The reaction HF(g) → HF(surface, split or whole) on initially bare monoclinic WO3(001), after adsorbing 1.8 HF per nm² (1.08 nm² cell) was studied in r²SCAN+rVV10 (remark: not checked against measurements), where its mean energy of reaction for building up this coverage from zero equals -1.08 eV and its average reaction energy from 0.9 per nm² to this coverage equals -1.29 eV.